DFT results

With r2SCAN+rVV10, we obtain for wurtzite GaN with Mg on 25% of the cation sites and Ti on 25% of the cation sites (stress-free, one quasi-random Ga24Mg12Ti12N48 cell) (remark: not checked against measurements) an ε⊥^S (static, E ⊥ c) of 10.99 and a static dielectric constant along c at fixed strain of 12.77. Calculations on Sc on Ga's site next to a vacancy of N in wurtzite GaN (P63mc) (net spin 0 μB at charge +3 and 1 μB at charge +2, in a metastable form at charge +2) with HSE06 + one-dimensional multiphonon theory (remark: the pair isn't bound at some charges; one vibration describes it poorly; other routes probably dominate; the repulsion is overstated; such values missed their lab check badly, and real capture can be far faster) yield a hole capture cross-section σp at 300 K via direct multiphonon emission, defect charge q = +2 before capture of 1.2e-23 cm², a hole capture cross-section σp at 450 K via direct multiphonon emission, defect charge q = +2 before capture of 2.2e-22 cm², a hole trapping coefficient at 300 K via direct multiphonon emission, trap charge state +2 prior to capture of 1.2e-16 cm³/s and an Ea of the hole-capture cross-section σp(T) around 300 K (initial charge state q = +2) of 0.21 eV.